orthorhombic NbWGeSi3 (Amm2, no. 38); PBEsol; lattice constant a: 4.609 Å; lattice constant b: 4.604 Å; lattice constant c: 8.074 Å